* S solute atom at a CSL interface of Mo(110) and Ru(0001), most stable site, one solute atom per 1.05 nm², matched at 15:16 surface cells, rotated by 24.7°, Ru strained by 3% and 0.9%: r²SCAN (remark: an idealized interface, with no sites tried inside the Ru) minimum S-Ru distance from the solute 2.47 Å, minimum S-Mo distance from the solute 2.47 Å, net atomic charge of the S solute (Bader) -1.04 e, V$_{Voronoi}$ of the S solute 14.9 Å³
* S on the Al site at the coincidence interface between RuAl(110) and Ti-terminated TiN(111), most stable site, one solute atom per 1.64 nm², matched at 13:21 surface cells, rotated by 11.3°, TiN strained by 1.7% and -1.2%: r²SCAN (remark: an idealized interface, with no sites tried inside the TiN) minimum S-Ru distance from the solute 2.29 Å, minimum S-Ti distance from the solute 2.39 Å, minimum S-Al distance from the solute 2.93 Å, net atomic charge of the S solute (Bader) -0.79 e, magnetic moment of the S solute (Hirshfeld) 0.00 Bohr magnetons, V$_{Voronoi}$ of the S solute 12.2 Å³
* Al-substituting S at the [001] symmetric tilt Σ5 (210) grain boundary in CsCl-type RuAl, most stable site, one solute atom per 1.19 nm²: r²SCAN minimum S-Ru distance from the solute 2.29 Å, minimum S-Al distance from the solute 2.70 Å, V$_{Voronoi}$ of the S solute 11.4 Å³
* S at the coincidence interface of Ru(0001) with β-Si3N4(0001), most stable site, one solute atom per 1.58 nm², matched at 25:3 surface cells, rotated by 30°, Si3N4 strained by 2.6% and 2.6%: r²SCAN (remark: an idealized interface, with no sites tried inside the Si3N4) minimum S-Ru distance from the solute 2.40 Å, net atomic charge of the S solute (Bader) -0.57 e, V$_{Voronoi}$ of the S solute 14.7 Å³